DFT results

formula	space group	case	functional	result
cubic TiPt3	Pm-3m	cleavage on the (111) plane, L12, cleavage-plane spacing 2.26 Å, symmetric Pt/Ti mixed termination	r²SCAN	normal traction Tn at rigid opening δ = 0.15 Å 18.2 GPa; normal traction Tn at rigid opening δ = 0.3 Å 27.2 GPa; normal traction Tn at rigid opening δ = 0.45 Å 30.4 GPa; normal traction Tn at rigid opening δ = 0.5 Å 30.6 GPa; normal traction Tn at rigid opening δ = 0.6 Å 30.1 GPa; normal traction Tn at rigid opening δ = 0.8 Å 27.0 GPa
orthorhombic nickel monosilicide	Pnma	cleavage on the (100) plane, MnP-type cell with c > a > b, cleaved at a 0.73 Å layer spacing, leaving Si atoms topmost on each face	r²SCAN	normal traction Tn at rigid opening δ = 0.15 Å 17.7 GPa; normal traction Tn at rigid opening δ = 0.3 Å 28.4 GPa; normal traction Tn at rigid opening δ = 0.45 Å 33.8 GPa; normal traction Tn at rigid opening δ = 0.6 Å 35.2 GPa; normal traction Tn at rigid opening δ = 0.8 Å 33.0 GPa; normal traction Tn at rigid opening δ = 1.05 Å 27.4 GPa
AlN	P63mc	cleavage through a sheet of Ca on Al sites in the (10-10) plane, wurtzite structure, 1.62 Ca per nm² or 1 per 4 primitive cells of the plane, neutral cell, cut between atomic planes 1.79 Å apart, with Al and N outermost on both sides	r²SCAN	normal traction Tn at rigid opening δ = 0.25 Å 34.8 GPa; normal traction Tn at rigid opening δ = 0.45 Å 40.4 GPa; normal traction Tn at rigid opening δ = 0.65 Å 38.2 GPa; normal traction Tn at rigid opening δ = 0.9 Å 31.4 GPa; normal traction Tn at rigid opening δ = 1.4 Å 17.5 GPa; normal traction Tn at rigid opening δ = 2.2 Å 5.64 GPa